First-principles data

When a (111) slab of TiNi<sub>2</sub>Pd (P4/mmm) (slab: large) is calculated with the study of adsorption in BEEF-vdW (on RPBE's structures), the BEEF-vdW error estimate for E<sub>ads</sub>(C) is 0.39 eV, the BEEF-vdW error estimate for E<sub>ads</sub>(O) is 0.17 eV and the spread of the difference between the C* and O* binding energies across the BEEF-vdW ensemble is 0.43 eV.